BaGa2S2Se2 (Cccm, No. 66) | PET-OMAD-S (machine-learned potential) | Hill shear modulus 17.44 GPa | VRH-averaged elastic modulus E 43.96 GPa | Poisson's ratio (Voigt–Reuss–Hill average) 0.261 | aggregate compressional wave velocity V_P 3.491 km/s | S-wave velocity of the polycrystalline material 1.987 km/s | θ_D from the mean sound velocity 219.7 K